Simulation summary

Q: What does DFT (PBEsol) give for Al₂InScN₄ [R3̄m, no. 166]?
A: The ΔHf is -1.04 eV atom⁻¹.

Q: What does DFT-LDA give for a (11-20) film of InGaTe (about 8 Å thick)?
A: The vacuum work function is 4.17 eV.

Q: What does HSE06 hybrid DFT give for a (001) slab of Cu₃Ag₂ [I4/mmm, no. 139] (8.7 Å film) (remark: doubtful: it includes the strain energy of another functional's geometry)?
A: The surface energy is 0.85 J m⁻².

Task: estimate the HSE06 hybrid DFT result for ordered Ag₂Al₀.₅Ga₀.₅ [Pmc2₁, no. 26].
Answer: calculated band-gap energy 0.00 eV

Task: estimate the DFT (PBEsol) result for a (110) slab of Ti₂CrTe₄ [C2/m, no. 12] (3.6 Å film).
Answer: net magnetic moment μ 0.86 μB/atom

Task: estimate the r2SCAN+D3(BJ)-ATM result for an arsenic dopant on an oxygen site (2-fold site) in V₅Ba₅O₁₄ [P3̄m1, no. 164] (1 in 14).
Answer: M_tot per cell 6 Bohr magnetons and largest atomic spin magnetic moment 1.794 Bohr magnetons

Q: What does TM give for Z-phase TaCrN [P4/nmm]?
A: The average DOS within approximately ±0.2 eV of the Fermi level is 0.360 states/eV per atom.

Task: estimate the DFT (PBEsol) result for an indium dopant on a gallium site in Ga₄Cu₄Ca₃ [I4̄2m, no. 121] (1 in 12).
Answer: average DOS within approximately ±0.4 eV of the Fermi level 0.464 states/eV per atom

Q: What does PBEsol+DMFT give for a tungsten dopant on a titanium site in L21 AlCo₂Ti (1 in 8)?
A: The maximum dynamically screened moment of a d shell in the paramagnetic state is 0.445 Bohr magnetons and the maximum equal-time d-shell moment is 1.582 Bohr magnetons.

Task: estimate the r2SCAN meta-GGA result for a (100) slab of ZnHg₄Se₂Te₃ [Imm2, no. 44] (4.4 Å film).
Answer: average nearest-neighbor distance 2.620 Å, slab thickness d between the centres of the outermost atoms 3.014 Å and minimum distance between any two atoms 2.369 Å

Task: estimate the DFT (PBEsol) result for a (110) slab of CoRuSc₂ [Fm3̄m, no. 225] (4.4 Å film).
Answer: vacuum work function 3.63 eV

Task: estimate the DFT (PBEsol) result for a (100) slab of W₄Ta [I4/m, no. 87] (14.2 Å film).
Answer: average DOS within approximately ±0.2 eV of the Fermi level 0.640 states/eV per atom

Q: What does SevenNet-l3i5 (machine-learned potential) give for La₄B₂O₃N₂ [Cm, no. 8]?
A: The ΔHf is -2.12 eV atom⁻¹.

Q: What does MVS give for the neutral barium vacancy (site 2 of 2) in Hf₂YBa₃O₉ [P3̄m1, no. 164] (30-atom cell)?
A: The average DOS within approximately ±0.4 eV of the Fermi level is 0.827 states/eV per atom.

Q: What does r2SCAN+rVV10 give for Sc3Ir2CoSn3 [P-62m]?
A: The average DOS within approximately ±0.4 eV of the Fermi level is 0.432 states/eV per atom, the spin polarization near the Fermi level is -9.01 % and the largest atomic spin magnetic moment is 0.836 Bohr magnetons.

Task: estimate the DFT (PBEsol) result for the (101) surface of Sr4Mg5La [P4/mmm] (12.0 Å film).
Answer: surface energy 0.70 J m⁻²

Task: estimate the PET-MAD-S 1.6 (machine-learned potential) result for a (001) slab of In₃Pd₂Sr₂ [C2/m, no. 12] (20.9 Å film).
Answer: surface energy 0.93 J m⁻²

Q: What does SevenNet-l3i5 (machine-learned potential) give for a (112̄0) slab of AlAuNb [P6̄m2, no. 187] (8.7 Å film)?
A: The surface energy is 1.24 J m⁻².

Task: estimate the MACE-MPA-0 (machine-learned potential) result for Pt2PTe3 [P-3m1].
Answer: C44 10.40 GPa, frequency of the highest optical mode at Γ in the computed cell 263.4 1/cm, Poisson's ratio (Voigt–Reuss–Hill average) 0.287, vL (polycrystal) 2.112 km/s, vt (polycrystal) 1.155 km/s and Debye characteristic temperature from elastic data 130.5 K

Q: What does EAM (force field) give for Al₇Co₂Fe₂ [C2/m, no. 12]?
A: The lowest optical-branch frequency at the BZ center (negative for an imaginary mode) is 23.10 1/cm.

Task: estimate the MVS result for a neutral P vacancy in SrAl2P2 [P63/mmc] (40-atom cell) (remark: doubtful: the moment doesn't fit the electron count, so bands are partly filled on this k-mesh).
Answer: M_tot per cell 0.556 Bohr magnetons and largest atomic spin magnetic moment 0.025 Bohr magnetons

Q: What does DFT (PBEsol) give for Sn₃TiS₆Se₂ [R3̄m, no. 166]?
A: The optical transition energy (median) is 2.943 eV.

Task: estimate the BEEF-vdW result for a sulfur dopant on an arsenic site in AlIn₃AsSb₃ [P3m1, no. 156] (1 in 4).
Answer: ΔE_sub -0.22 eV

Q: What does HSE06 hybrid DFT give for HfGe₃O₈ [P2, no. 3]?
A: The optical transition energy (median) is 12.05 eV.